When hcp Nb (P63/mmc) is calculated with r²SCAN, the density of states within about 0.2 eV of the Fermi level is 1.331 states/eV per atom. When Pt6Ge2Si (P-6) is calculated with GGA-PBEsol, the density of states within about 0.2 eV of the Fermi level is 0.200 states/eV per atom. We ran r²SCAN on TiY₃O₆ (P6̄2m, no. 189) (biaxial ε∥ = +1.5%, (0001) plane) and found that its density of states within about 0.2 eV of the Fermi level is 0.384 states/eV per atom, its spin polarisation near the Fermi level is 77.40 %, its largest spin moment on one atom is 0.661 μB, its energy relative to the unstrained cell is 3.317 meV/atom and its mean in-plane stress, positive in tension is 2.334 GPa. When β-tin elemental silicon (I4₁/amd, no. 141) is calculated with GGA-PBEsol, the density of states within about 0.2 eV of the Fermi level is 0.358 states/eV per atom and the mean Fermi velocity is 12.49 10⁵ m/s. When ordered Sr₀.₅Ca₀.₅NbO₃ (P4/mmm, no. 123) is calculated with r²SCAN (remark: doubtful), the density of states within about 0.2 eV of the Fermi level is 0.244 states/eV per atom. When Zr₃C₂ (P6₃/mmc, no. 194) (at a pressure of 2 GPa) is calculated with GGA-PBEsol, the density of states within about 0.2 eV of the Fermi level is 0.215 states/eV per atom. When Mg₃YSi₂ (P6/mmm, no. 191) (at a pressure of 0.5 GPa) is calculated with r²SCAN, the density of states within about 0.2 eV of the Fermi level is 0.423 states/eV per atom. When MoCrN₂ (P3m1, no. 156) is calculated with GGA-PBE (remark: doubtful), the density of states within about 0.2 eV of the Fermi level is 0.576 states/eV per atom.